Simulation summary

Formula  Symmetry  System  Method  Surface formation energy [J m⁻²]
RaSr2O3  P-3m1  (10-11) surface  r2SCAN  0.60
Fe5Al6(1 1 4) surface  Immm, No. 71  -  r2SCAN+rVV10  2.12
Ti3C2(0001) surface  P-3m1, No. 164  -  r2SCAN  1.85
BiCuMg30O32(0 0 1) surface  P4/mmm, No. 123  -  r2SCAN  0.75